With harmonic transition-state theory on optB88-vdW//rev-vdW-DF2, we obtain for the surface reaction Al(CH3)2ClI(ads) + TaI4(ads) → Ta(CH3)I4(ads) + Al(CH3)ClI(ads) on Al-terminated Al3Ta(110) (remark: the same calculation in rev-vdW-DF2 missed its lab check on barriers; only an estimate, as no saddle converged) a log10 of the forward reaction rate per site in s⁻¹ at unit coverages and 200 °C of -9.4, a log10 of the forward reaction rate per site in s⁻¹ at unit coverages and 300 °C of -5.7, a log10 of the forward reaction rate per site in s⁻¹ at unit coverages and 400 °C of -3.1 and a log10 of the reverse reaction rate per site in s⁻¹ at unit coverages and 300 °C of 1.5.
Calculations on the reaction Hf(NEtMe)4 → C12H31HfN4* + H* (by C-H scission; Hf(NEtMe)4 = tetrakis(ethylmethylamido)hafnium) at a full inhibitor layer of ethanol (bound by EtOH → C2H5O* + ½ H2; 5.7 per nm²), less one molecule per cell, on bare Ru(0001) (1.57 nm² cell) with optB88-vdW//r2SCAN+rVV10 (remark: not checked against measurements) yield a ΔETS (vs. separated reactants) of 0.04 eV, a surface reaction barrier starting from the adsorbed state of 1.02 eV, an increase in TS energy caused by the inhibitor, relative to the uninhibited surface, each at its best site of 2.66 eV and an energy of the adsorbed products relative to the separated reactants of -0.58 eV.
With PBE0-D3(BJ)//ωB97X-D3(BJ), we obtain for the gas-phase diatomic CoI dissociating to Co + I (remark: not checked against measurements; includes a large, rough spin-orbit shift) a bond dissociation energy (BDE) at 0 K of 2.78 eV.
Calculations on a Ga atom (bonded to 4 O; 3.74 Å from the defect) at an O vacancy holding one H (charge +1; as H on metal; the missing O was bonded to 4 In; nearest metals In at 2.2 Å, In at 2.3 Å, In at 2.4 Å, In at 2.5 Å and In at 3.7 Å) in amorphous In-Ga oxide (In:Ga = 1:1) with r²SCAN (remark: such values missed their lab check; a learned potential made the glass) yield a quadrupole interaction constant C_Q of the ⁷¹Ga nucleus of -9.4 MHz and a quadrupolar asymmetry of 0.51.
Calculations on Ni(cyclo[CCHCHCHCH])Cp adsorbed on Ni(111) with rev-vdW-DF2 yield a net charge of the adsorbed species by Bader analysis of -0.31 e, a ΔΦ_ads at an area of 1.32 nm² per adsorbate of -1.02 eV and a harmonic ν_max of the adsorbate of 3151 cm^-1.
With TASK, we obtain for interstitial H atom in the vicinity of the a-HfO2/a-InGaZnO4 interface (1.0 Å deep in the amorphous InGaZnO4 measured from interface #1, number of bonds: 1 to O for charge +1 e, 1 to In and 1 to Zn for charge -1 e) (remark: one site in one model; one charge is only metastable; the glass itself may hold the carrier; the same calculation in HSE06 missed its lab check) an Et − Ev (+1/-1), a-InGaZnO4 of 2.67 eV.
With r2SCAN+rVV10, we obtain for a single Cu adatom on the W_0.75Si_0.25 top layer of W(110) (remark: the added element's arrangement is assumed) a nearest-neighbour distance to Si at the preferred adsorption site of 2.29 angstrom, a had at the global-minimum site (zero at the clean surface's outermost atom) of 1.54 angstrom, an atoms-in-molecules (AIM) charge at the lowest-energy site of -0.29 e and an adatom local spin magnetic moment, magnitude, by Hirshfeld analysis at the energetically most favorable site of 0.00 μB.
With ωB97M(2)//PBE0-D3(BJ), we obtain for the gas-phase reaction Si(NEtMe)4 → Si(NHMe)(NEtMe)3 + C2H4 (remark: not checked against measurements) a ΔH_rxn at 298 K of 83.9 kJ mol⁻¹.
With HSE, we obtain for the V_C–Si_C complex in 4H-silicon carbide (P63mc) (4H polytype, charge +1, spin 1/2, on the quasi-cubic site of C and the quasi-cubic site of C, about C1 symmetry, nucleus: C with 4 Si at 1.84 to 1.91 Å, 1.84 Å from the atom with the most spin) a ¹³C hyperfine A-tensor eigenvalue closest to zero of 12.0 MHz, an intermediate-magnitude principal value of the ¹³C hyperfine tensor of 12.1 MHz, a principal ¹³C hyperfine coupling constant of largest magnitude of 22.6 MHz and a core contribution to A_iso(¹³C) of -3.17 MHz.
Calculations on the reaction SiH3Cl(g) → SiH3* + Cl* (dissociative adsorption) at the two atoms of one dimer (bare Si and bare Si) on 2×1-reconstructed Si(001), otherwise H-terminated (slab model with a 2.36 nm² lateral cell) with r2SCAN+rVV10 (remark: not checked against measurements) yield a reactant adsorption energy (negative if bound) of -0.43 eV and a reaction energy from separated reactants to product of -2.47 eV.
Calculations on an ordered monolayer of the phosphonic acid C12H27O3P (R-PO(OH)2 → RPO3H* + H*, R = dodecyl, H* on a surface anion) on bare rutile TiO2(110) (2.61 molecules per nm², 1 per cell) with rev-vdW-DF2 (remark: this kind of calculation missed its lab check; sensitive to the slab's thickness; such tilts were far too large) yield a cant angle of the chains from the surface normal of 63 °.
With r²SCAN, we obtain for a Zn atom (bonded to 4 O; 3.23 Å from the defect) at interstitial H (charge -1; as H on metal; nearest metals Ga at 1.7 Å, Zn at 1.7 Å, Zn at 2.8 Å, Ga at 3.1 Å and Zn at 3.2 Å) in InGaZnO4 with an amorphous structure (remark: not checked against measurements; a learned potential made the glass; usually not the lowest form at this charge; without the cell's charged background, about 0.2 eV higher per unit of positive charge; with the core hole its sign may differ) a Zn 1s binding energy shift in the initial-state approximation, relative to the Zn mean in the pristine film of 0.20 eV and a Zn 1s binding energy shift in the initial-state approximation, relative to the same atom without the defect of -0.16 eV.
Calculations on the initial uptake of Ge2H6 with no inhibitor on Si0.5Ge0.5(100)-(2×1), with one H on each dimer atom versus amorphous SiO2 with 4.1 OH per nm² (precursor partial pressure 10 Pa) with transition-state theory on rev-vdW-DF2//r2SCAN+rVV10 (no better than guessing on published processes) (remark: this method missed its lab check on sticking probabilities; first steps on ideal surfaces, not a film's selectivity; one patch of a glass that a learned potential made; the slab has a lower form; this approach missed its lab check on selectivity) yield a log10 of the uptake rate on H-terminated SiGe over that on SiO2 (400 °C) of -1.6, a log10 of the uptake rate on H-terminated SiGe over that on SiO2 (500 °C) of -1.3 and a log10 of the uptake rate on H-terminated SiGe over that on SiO2 (600 °C) of -1.0.
With PBEsol on rescaled r2SCAN geometries (VASP), we obtain for Ga_Ag at the (111) intrinsic stacking fault in elemental silver (Ag) (Fm-3m) (vs. its position in the bulk host) (remark: not checked against measurements) a site energy at 1.2 Å from the fault center (hexagonal stacking) of -0.036 eV and an E_site at d = 3.6 Å from the fault center (cubic layer) of -0.012 eV.
Calculations on wurtzite GaN doped with 25% Sc on the cation sites (stress-free, Ga36Sc12N48 SQS supercell, one configuration) with HSE (remark: the same calculation in r2SCAN+rVV10 missed its lab check) yield a high-frequency relative permittivity ε∞ perpendicular to c of 5.30 and an ion-clamped dielectric constant parallel to c of 5.45.
Calculations on Ge–Ge scission by HF in aqueous media (germanium modeled as the GeH(GeH3)(OH)–GeH3 cluster) (direct reaction in 1 M etchant without forming an adduct, 3 extra explicit solvent waters) with LC-ωPBE-D3(BJ)/SMD//B3LYP-D4 (remark: this method missed its lab check; ωB97M-V's barriers for Ge and SiGe are far above those from measured etch rates) yield a ΔG‡ at 25 °C (maximum rise in G from the reactants or any prior minimum) of 148.9 kJ mol⁻¹ and a log10(k_Eyring/s⁻¹) per bond at 25 °C with 1 mol/L etchant of -13.3.